Calculated properties

When the reaction CH3C(CH)OH* → CH3C(CH)O* + H* on Ir(100) is calculated with rev-vdW-DF2, the O-H bond length in the transition state (breaking bond) is 1.35 Å, the rigid-slab imaginary frequency at the first-order saddle point, given as a positive number is 1120 cm⁻¹, the transition-state net Bader charge of the adsorbate is -0.28 e and the zero-point energy correction to the forward activation energy is -0.18 eV.